Simulation summary

HISS gives a dangling bond of Ge3≡Ge• type near the Ge(110)/GeO₂ interface (0.9 Å into the Ge from interface 1, total charge 0, reaction: Ge• + H2 → Ge-H + H) (remark: one path at one site in one model; the released atom ends up bonded, not free; may include a change elsewhere in the stack; not checked against measurements) an initial-state energy relative to the isolated neutral dangling bond and gas-phase H₂ of 0.06 eV, an energy of the transition state with respect to the neutral dangling bond plus free H₂ of 1.23 eV and a final-state energy relative to the isolated neutral dangling bond and gas-phase H₂ of 0.14 eV.

HISS gives a C dangling bond (backed by three Si, a C adatom over a second-layer C) near the interface of SiO2 on the polar faces of 4H-SiC (model 2) (0.5 Å into the amorphous SiO2 from interface 1, the Si face, (0001), of 4H-SiC against SiO2, total charge 0, reaction: C• + H2 → C-H + H) (remark: one path at one site in one model; the released atom ends up bonded, not free; the same calculation in HSE06 missed its lab check) an initial-state energy relative to the isolated neutral dangling bond and gas-phase H₂ of 0.46 eV, an energy of the transition state with respect to the neutral dangling bond plus free H₂ of 0.76 eV and a final-state energy relative to the isolated neutral dangling bond and gas-phase H₂ of -2.51 eV.

r2SCAN+rVV10 predicts that a Si dangling bond (backed by three Si, a centre of the Pb family) near the interface of HfO₂ over a SiO₂ interfacial layer on Si(110) (0.6 Å into the Si from interface 4, the lower (110) face of Si against SiO2, total charge 0, reaction: Si• + H2 → Si-H + H) (remark: one path at one site in one model; the released atom ends up bonded, not free; the same calculation in HSE06 missed its lab check) has an initial-state energy relative to the isolated neutral dangling bond and gas-phase H₂ of -0.07 eV, an energy of the transition state with respect to the neutral dangling bond plus free H₂ of 0.81 eV and a final-state energy relative to the isolated neutral dangling bond and gas-phase H₂ of -0.03 eV.